Simulation summary

With LDA, we obtain for TaNbN2 [Pmm2] a density of states within about 0.4 eV of the Fermi level of 0.098 states/eV per atom.